Computed values

HSE06 on r2SCAN geometries run on germanium-doped 4H-SiC (P6_3mc) containing 1.0×10²¹ cm⁻³ of substitutional Ge_C (2.08% of that sublattice), periodically repeated neutral dopants, k site coordinated by 4 Si, r2SCAN lattice constants of the pristine host, site symmetry 3m, no SOC (remark: not checked against measurements; another form is close in energy, and other methods may prefer it) finished: mean energy of the Ge p level in the valence band (above the valence band edge) = -0.27 eV, bottom of the Ge p level in the valence band (above the valence band edge) = -0.29 eV, top of the Ge p level in the valence band (above the valence band edge) = -0.25 eV, filling of the Ge p level in the valence band = 100 %, share on Ge of the Ge p level in the valence band = 26 %